Q: What does HSE06 hybrid DFT give for a C substitutional on O (CO) (site 1 of 2) in Rh2O3(II)-type iron(III) oxide (sublattice concentration 1/24) (remark: doubtful: the run may have ended in a false, metastable or unconverged electronic or spin state)?
A: The calculated widest DOS gap near the Fermi level EF is 1.431 eV, the calculated energy gap between occupied and unoccupied states is 1.431 eV and the M_tot per cell is 50 μ_B.
In the lab, Fe2O3 (α) shows a band gap of 2.2 eV (n-type).

Task: estimate the HISS result for a (100)-oriented monoclinic WTi2CaO8 surface (space group C2/m) (10.5 Å thin film).
Answer: calculated smallest direct gap 4.018 eV

Task: estimate the MS2 result for a (010)-oriented monoclinic Al5As2Sb3 surface (space group Cm) (8.4 Å thin film).
Answer: calculated smallest direct gap 1.398 eV

Task: estimate the HISS result for trigonal Au4TaZr15C8As4 (space group P3m1).
Answer: DOS within ~0.4 eV of EF 0.386 states/eV per atom